Formula, Space group, Functional, Energy of formation [eV per atom]
lithium strontium orthosilicate, P3121, DFT (r2SCAN), -2.90